First-principles data

Crystal & Space group & Theory & Remark & Volume [Å³ per atom] \\
\hline
tetragonal Ir1 Ni1 Sn4 & P4/mmm, No. 123 & DFT (PBEsol) & - & 20.5 \\
Sc4CuAuAg6 & I4mm & DFT (r2SCAN) & - & 18.1 \\
orthorhombic Ru6 Si1 V5 & Cmmm, No. 65 & MACE-MPA-0 (machine-learned potential) & - & 13.3 \\
monoclinic ordered Sc0.25Ga0.5Al0.25N & Pm, No. 6 & PET-MAD-S 1.6 (machine-learned potential) & - & 11.9 \\
orthorhombic Au1 Br2 K2 Rb1 & Imm2, No. 44 & MACE-MPA-0 (machine-learned potential) & - & 39.3 \\
orthorhombic As2 Ni1 Sr1 Ta1 & F222, No. 22 & r2SCAN+rVV10 & - & 20.4 \\
Y2Sc4InGaC2 & I4/mmm & DFT (PBEsol) & - & 19.5 \\
NaAg2Cl3 & I4/mmm & MS-PBEl & - & 22.8 \\
cubic Ag1 In1 Ir1 Mg1 & F-43m, No. 216 & DFT (r2SCAN) & - & 17.0 \\
RuTlF6 & R-3m & DFT (PBEsol) & - & 16.0 \\
rhombohedral F6 Hf1 Mn1 & R-3, No. 148 & DFT (r2SCAN) & - & 16.1 \\
triclinic ordered Zn0.375Hg0.625Se0.5Te0.5 & P1, No. 1 & Stillinger-Weber (force field) & - & 28.7 \\
cubic Cd1 Cs1 F6 Li1 Rb1 & F-43m, No. 216 & SevenNet-0 (machine-learned potential) & - & 16.8 \\
cubic Co1 Hf1 In1 Ni1 & F-43m, No. 216 & DFT (r2SCAN) & doubtful & 15.3 \\
tetragonal Nb1 Ru3 Ta2 & P4/mmm, No. 123 & PET-MAD-S 1.6 (machine-learned potential) & - & 15.9 \\
ErIr2Si2 & I4/mmm & DFT (r2SCAN) & - & 16.3 \\
KSrBi & P4/nmm & DFT (r2SCAN) & - & 46.1 \\
tetragonal Nb1 Pd6 Sc1 & P4/mmm, No. 123 & SevenNet-0 (machine-learned potential) & - & 15.9 \\
monoclinic Ba1 Hf1 P2 & C2/m, No. 12 & DFT (r2SCAN) & - & 24.6 \\
rhombohedral Cd1 Pb2 S5 Sn2 & R-3m, No. 166 & SevenNet-l3i5 (machine-learned potential) & - & 24.9 \\
orthorhombic ordered Cd0.6Zn0.4Se0.4Te0.6 & Imm2, No. 44 & PET-OMAD-S (machine-learned potential) & - & 29.1 \\
orthorhombic Ag1 La6 Mg5 & Cmmm, No. 65 & DFT (r2SCAN) & - & 30.8 \\
monoclinic ordered Al0.75Ga0.25P0.25As0.75 & Cm, No. 8 & DFT (r2SCAN) & - & 22.2 \\
triclinic Hf1 Se4 Ta1 & P-1, No. 2 & r2SCAN+rVV10 & - & 23.6 \\